Ti7Mn2 [C2/m]; SevenNet-l3i5 (machine-learned potential); volume per atom 15.2 Å³ per atom
WMo₈ [I4/mmm]; PET-OMat-S (machine-learned potential); lowest zone-centre optic mode frequency (negative when imaginary) 118.2 cm-1